Simulation summary

| Formula | Symmetry | Case | Functional | Remark | Substitution energy [eV] |
|---|---|---|---|---|---|
| orthorhombic Ga₅As₃Se₃ | No. 25 | Sn substitutional on Ga (next to 3 As and 1 Se), 1 in 30 | r2SCAN | doubtful | 1.8 |
| orthorhombic Ti₂WCuAl₈ | No. 38 | Si substitutional on Al (next to 6 Al, 2 Cu, 2 Ti and 2 W), 1 in 24 | HSE06 | doubtful: it includes the strain energy of another functional's geometry | 0.3 |
| Nb5Si3 | P63/mcm | Na substituting for Nb (8-fold site), 1 in 20 | r2SCAN | - | 3.1 |
| theta-aluminum oxide | No. 12 | Nb substitutional on Al (6-fold site), 1 in 12 | PBEsol | - | 4.0 |
| SrLa2InN | P2/m | Al substituting for In, 1 in 6 | PBEsol | - | 0.7 |
| Ag7Al3 | Pm | Cd substituting for Ag (site 3 of 7), 1 in 28 | r²SCAN+SOC | doubtful: it includes the strain energy of another functional's geometry | -0.1 |
| orthorhombic Cu₂CdSnS₂Se₂ | No. 42 | As substitutional on Se, 1 in 8 | HSE06 | - | 1.5 |
| Pd2F5 | P-1 | S substituting for F (site 2 of 3), 1 in 20 | SevenNet-l3i5 (machine-learned potential) | - | 1.8 |
| triclinic Ti₂Ta₂C₃ | No. 2 | Sc substitutional on Ta, 1 in 8 | SevenNet-l3i5 (machine-learned potential) | - | -0.2 |
| orthorhombic Mo₂S₃Te | No. 25 | Fe substitutional on Mo (site 4 of 4), 1 in 8 | MACE-MPA-0 (machine-learned potential) | doubtful: it includes the strain energy of another functional's geometry | 2.5 |
| tetragonal In₃AlSb₄ | No. 121 | Cd substitutional on In (site 2 of 2), 1 in 12 | PBEsol | - | 0.5 |
| tetragonal TaNbCo₃Al₃ | No. 99 | Ru substitutional on Co (next to 4 Al, 4 Co and 4 Ta), 1 in 12 | SevenNet-l3i5 (machine-learned potential) | - | -0.3 |
| orthorhombic Ca₂Pd₂Si | No. 43 | Sc substitutional on Ca, 1 in 12 | r2SCAN | - | 0.4 |
| triclinic Bi₄Sb₂Se₄Te₅ | No. 1 | P substitutional on Sb (next to 4 Se and 2 Te), 1 in 4 | r²SCAN+rVV10 | - | 0.9 |
| γ-TiAl | P4/mmm | Ru substituting for Ti, 1 in 16 | PBEsol | - | 0.1 |
| tetragonal Pd₅CdP | No. 123 | Se substitutional on P, 1 in 4 | TM | doubtful: it includes the strain energy of another functional's geometry | 1.2 |
| tetragonal Ti₂Ir₆B | No. 123 | Pd substitutional on Ir (13-fold site), 1 in 24 | HSE06 | doubtful: it includes the strain energy of another functional's geometry | 0.5 |
| tetragonal RuPt | No. 129 | Zn substitutional on Pt, 1 in 16 | HSE06 | - | -0.5 |
| tetragonal Ba₄RhO₆ | No. 139 | Sr substitutional on Ba (6-fold site), 1 in 12 | PBEsol | - | -0.1 |
| Au7Ag5 | C2/m | In substituting for Ag (next to 5 Ag and 7 Au), 1 in 15 | TM | doubtful: it includes the strain energy of another functional's geometry | -0.5 |
| trigonal PdPt₂NiGe₂ | No. 156 | Ir substitutional on Pt (next to 4 Ge, 3 Pd and 3 Pt), 1 in 12 | r2SCAN | - | 0.4 |
| HfTiRh6 | P4/mmm | Na substituting for Hf, 1 in 4 | r2SCAN | - | 4.5 |
| orthorhombic Te (tellurium) | No. 19 | substitutional Bi impurity (site 2 of 4), 1 in 32 | PET-OMAD-S (machine-learned potential) | - | 0.1 |
| stannite-type Cu₂ZnGeTe₄ | - | As substitutional on Zn, 1 in 4 | WC | doubtful: it includes the strain energy of another functional's geometry | 1.7 |